When YLu3Co4C4 in I-42m is calculated with HSE06 hybrid DFT, the computed band gap is 0.00 eV.

When AgSbO2 in C2/c, monoclinic (on the lattice of NaSbO2) is calculated with r2SCAN meta-GGA, the computed band gap is 1.46 eV.

We ran DSH on B4 MgSe and found that its computed band gap is 4.43 eV. When MgSe (zinc blende, F-43m) is measured, the band gap is 4.05 eV (300 K).

When ZnGeN2 in R-3m, rhombohedral (on the lattice of ZnSiN2) is calculated with HSE06 hybrid DFT, the computed band gap is 2.86 eV. When unstrained ZnGeN2 (orthorhombic, Pna21) is measured, the band gap is 3.3 eV.

When Cs2CaCdP2 in P-4m2 is calculated with AM05, the computed band gap is 1.02 eV.

We ran HSE06 hybrid DFT on Sr2CdSb2 in Cmc21, orthorhombic (-0.5% uniaxial strain along [001]) and found that its computed band gap is 1.24 eV.

When Si2Ge3 in R3m, rhombohedral is calculated with DFT-LDA, the computed band gap is 0.51 eV. In experiments on Si0.4Ge0.6 (alloy, amorphous), the optical gap is 1.53 eV (film, hydrogenated (about 10 at.% H), E04 gap (absorption 10^4 cm-1), photothermal deflection spectroscopy).

We ran HSE06 hybrid DFT on Cd3Mg3S2Se4 in P3m1, trigonal and found that its computed band gap is 2.25 eV.